DFT results

RuAl (Pm-3m), free-standing 1.04 nm thick (100) film, 7 atomic layers, both faces Al-terminated, with 5.6 O atoms/nm² adsorbed in an ordered layer on the top face, 300 K, current along [010] by RPBE on rescaled r2SCAN geometries (remark: not checked against measurements) -> ballistic conductance divided by width (G_b/W) 8.52 G₀/nm, conductance per unit cross-section in the ballistic limit 0.624 ×10¹⁵ S/m², bulk-normalized ballistic conductance per area 0.503, bulk-normalized conductivity (CRTA, same τ as bulk) 0.444, G_bal/G_bal,clean along the same crystal direction 0.833